DFT results

HSE06 run on gold tin arsenide AuSnAs [No. 156] finished: density of states within about 0.2 eV of the Fermi energy = 0.403 states/eV per atom, average electron speed at the Fermi level = 10.43 10⁵ m/s
HSE06 run on cobalt tungsten silicide Co₂WSi₂ [No. 139], (100) surface plane, t_film = 7.0 Å finished: density of states within about 0.2 eV of the Fermi energy = 0.428 states/eV per atom
r2SCAN run on Zn₂Al₇ intermetallic [No. 162], (101̄0) surface plane, t_film = 8.5 Å finished: density of states within about 0.2 eV of the Fermi energy = 0.295 states/eV per atom
r2SCAN run on gadolinium palladium silicide GdPd₂Si [No. 62], (001) surface plane, t_film = 8.3 Å finished: density of states within about 0.2 eV of the Fermi energy = 0.420 states/eV per atom, DOS spin polarization near E_F = 19.95 %, highest spin moment of any atom = 7.173 Bohr magnetons
MVS run on Ca₂RhAl intermetallic [No. 160], (112̄0) surface plane, t_film = 4.2 Å (remark: doubtful) finished: density of states within about 0.2 eV of the Fermi energy = 0.651 states/eV per atom
HSE06 run on titanium zinc antimonide Ti₈ZnSb₂ [No. 12], (100) surface plane, t_film = 13.5 Å finished: density of states within about 0.2 eV of the Fermi energy = 0.526 states/eV per atom
HSE06 run on Ti4TaRu3Cu2 [R3m] finished: density of states within about 0.2 eV of the Fermi energy = 0.381 states/eV per atom
MS0 run on Ti₅MoCu₂ intermetallic [No. 139] finished: density of states within about 0.2 eV of the Fermi energy = 1.290 states/eV per atom